Calculated properties

Crystal	Case	Method	Remark	Result
bilayer of GaSe-type Ga2SSe (S-Ga-Ga-Se from the bottom) on PtSe2 in AbC BaaB stacking	stacking sequence read from the bottom up, capital letters denote anions, lattice-matched by strain	rev-vdW-DF2	not checked against measurements	valence band edge referenced to the upper vacuum level -5.418 eV; CBM vs. vacuum (top surface) -4.199 eV
bilayer of MoSiGeN4 (N-Ge-N-Mo-N-Si-N from the bottom) on WSi2N4 in AbBcBbA BaAcAaB stacking	stacking sequence read from the bottom up, capital letters denote anions, lattice-matched by strain	rev-vdW-DF2 with spin-orbit coupling	not checked against measurements	VB edge position at Γ relative to E_vac on the upper side -4.654 eV; share of the VBM partial charge density in layer 1 from the bottom 99 %; share of the VBM partial charge density in layer 2 from the bottom 1 %; vacuum-aligned CBM at K (top-side vacuum reference) -3.957 eV; fraction of the CBM state localized on layer 1 from the bottom 0.00 %; fraction of the CBM state localized on layer 2 from the bottom 100 %